Calculated properties

[HSE06 hybrid DFT] inverse spinel CuFe₂O₄ [Imma, no. 74]: computed least direct gap = 2.34 eV, density = 5.41 g/cm³ [measured: CuFe2O4 (phase not stated): density 5.42 g/cm³ (X-ray density)]
[r2SCAN meta-GGA] Cs₂LiOsO₆ [Fmm2, no. 42]: volume = 16.7 Å³/atom
[r2SCAN meta-GGA] BaPbTi₂O₆ [I4mm, no. 107]: shear modulus = 56 GPa, Young's modulus = 139 GPa
[HSE06 hybrid DFT] LuS₂ [P2₁/c, no. 14]: magnetic moment = 0.00 μB/atom